First-principles data

[DFT-r2SCAN] trigonal manganese palladium oxide MnPd2O6 in P-31m: m_e* = 0.74 m_0
[DFT-r2SCAN] tetragonal ordered Sr0.5Ca0.5B2C2 in I422: m_e* = 0.80 m_0
[DFT-PBEsol] Ba2WO3F4 in Cc (remark: doubtful): m_e* = 1.86 m_0
[r2SCAN+D3(BJ)] orthorhombic SiSe in Cmc2_1: m_e* = 0.39 m_0
[DFT-PBEsol] monoclinic magnesium mercury telluride MgHg2Te3 in Cc (remark: doubtful: the gap is so narrow that the bands may be inverted): m_e* = 0.03 m_0
[HLE17] monoclinic ordered Al4P2.5As0.5Bi in Pm (remark: doubtful): m_e* = 0.30 m_0
[DFT-PBEsol] monoclinic ordered Ba0.5Sr0.25Ca0.25Se0.5S0.5 in P2/m (remark: doubtful): m_e* = 0.41 m_0
[SOGGA] monoclinic LiK2BP2 in C2/m: m_e* = 0.71 m_0
[DFT-r2SCAN] rhombohedral ordered In0.2Al0.8As0.8Sb0.2 in R3m: m_e* = 0.11 m_0
[DFT-PBEsol] monoclinic ordered Cs2.5K0.5H2F in C2/m (remark: doubtful): m_e* = 0.70 m_0
[DFT-r2SCAN] 3R-Lu2CCl2, 2D sheet, 2-layer slab: m_e* = 0.34 m_0
[EV93] monoclinic magnesium vanadium iodide Mg2VI6 in C2/m, 2D sheet, layer number N = 1: m_e* = 1.65 m_0
[DFT-r2SCAN] monoclinic ordered In0.375Ga0.125Al0.5Sb0.125As0.875 in Pm: m_e* = 0.08 m_0
[TM] rhombohedral potassium silver arsenide K3Ag3As2 in R-3m: m_e* = 0.23 m_0
[r2SCAN+D3(BJ)] tetragonal Al2Ga3N2P3 in I-4m2: m_e* = 0.16 m_0
[DFT-PBEsol] tetragonal Ag2BeSiSe4 in I-4: m_e* = 0.14 m_0
[DFT-r2SCAN] HfTi3Se8 in P1 (remark: doubtful): m_e* = 2.31 m_0
[mBEEF] tetragonal Nb2TaSr4LiO12 in I4/mmm: m_e* = 0.89 m_0
[DFT-r2SCAN] monoclinic magnesium cadmium zinc telluride MgCd3Zn2Te6 in Cm: m_e* = 0.12 m_0
[rev-vdW-DF2] rhombohedral ordered CaTlSBr0.75Cl0.25 in R3m: m_e* = 1.24 m_0
[r2SCAN+rVV10] monoclinic francium sodium silver sulfide Fr2NaAgS2 in C2/m: m_e* = 0.37 m_0
[DFT-r2SCAN] rhombohedral Ir4Sb3AsS4 in R3: m_e* = 0.45 m_0
[PBEsol+D3(BJ)] monoclinic SbSeCl in P2_1/m: m_e* = 0.29 m_0
[DFT-r2SCAN] triclinic BeMgSi2AsP3 in P1: m_e* = 0.38 m_0